Formula; Symmetry; Theory; Result
CaAuBi₂; I4/mmm; DFT (r2SCAN); lowest optical phonon at the zone centre (negative if imaginary) 21.65 cm⁻¹
SrZnOTe; P63mc; DFT (PBEsol); "lowest optical phonon at the zone centre (negative if imaginary) 41.34 cm⁻¹; mean electronic relative permittivity 6.245; long-wavelength refractive index (mean over directions) 2.499"
Mg₄IrCu; P4/mmm; DFT (PBEsol); lowest optical phonon at the zone centre (negative if imaginary) 62.00 cm⁻¹
CaSn2S3; I4/mmm; PET-OMAD-S (machine-learned potential); lowest optical phonon at the zone centre (negative if imaginary) 48.04 cm⁻¹
GaAl₃As₃Sb; P3m1; MACE-MPA-0 (machine-learned potential); lowest optical phonon at the zone centre (negative if imaginary) 46.88 cm⁻¹
ScIBr; P2₁/m; rVV10; lowest optical phonon at the zone centre (negative if imaginary) 54.71 cm⁻¹
HfPtNiIn; F-43m; MACE-MPA-0 (machine-learned potential); lowest optical phonon at the zone centre (negative if imaginary) 57.48 cm⁻¹
InAl₃As₂Sb₂; P3m1; MACE-MPA-0 (machine-learned potential); lowest optical phonon at the zone centre (negative if imaginary) 35.38 cm⁻¹
TiPd₂Sn; I4/mmm; DFT (PBEsol); lowest optical phonon at the zone centre (negative if imaginary) 109.6 cm⁻¹
BaCa₂Zn₂Ga₂; R-3m; PET-MAD-S 1.6 (machine-learned potential); lowest optical phonon at the zone centre (negative if imaginary) 57.28 cm⁻¹
HfNAt; Pmmn; rVV10; lowest optical phonon at the zone centre (negative if imaginary) 32.68 cm⁻¹
Co₃PtPd; R3m; EAM (force field); lowest optical phonon at the zone centre (negative if imaginary) 55.29 cm⁻¹
Ta₃In; P4/mmm; SG4; lowest optical phonon at the zone centre (negative if imaginary) 112.2 cm⁻¹
Ti₃MoCo₂Si₃; Amm2; DFT (PBEsol); lowest optical phonon at the zone centre (negative if imaginary) 144.9 cm⁻¹
Hf₂Pt₂InSb; I-42d; PET-OMat-S+D3(BJ) (machine-learned potential); lowest optical phonon at the zone centre (negative if imaginary) 95.05 cm⁻¹
SrAg2InGa; Imm2; PET-OMat-S (machine-learned potential); lowest optical phonon at the zone centre (negative if imaginary) 54.17 cm⁻¹
HgZn₄SeTe₄; Cm; Stillinger-Weber (force field); lowest optical phonon at the zone centre (negative if imaginary) 41.59 cm⁻¹
Nb5S4; I4/m; PET-MAD-S 1.6 (machine-learned potential); lowest optical phonon at the zone centre (negative if imaginary) 117.8 cm⁻¹
CaScPt2Al; I-4m2; PET-MAD-S 1.6 (machine-learned potential); lowest optical phonon at the zone centre (negative if imaginary) 89.13 cm⁻¹
Hf₃S₃Se₂Te; R3; rVV10; lowest optical phonon at the zone centre (negative if imaginary) 53.69 cm⁻¹
Ti₄Pt₅Zn; P4/mmm; SevenNet-l3i5 (machine-learned potential); lowest optical phonon at the zone centre (negative if imaginary) 32.65 cm⁻¹
YRh₂Sn; P6₃/mmc; DFT (PBEsol); lowest optical phonon at the zone centre (negative if imaginary) 61.04 cm⁻¹
CsAcSSe; R3m; MACE-MPA-0 (machine-learned potential); lowest optical phonon at the zone centre (negative if imaginary) 36.91 cm⁻¹
HfNb₂MoC₄; C2/m; DFT (PBEsol); lowest optical phonon at the zone centre (negative if imaginary) 52.98 cm⁻¹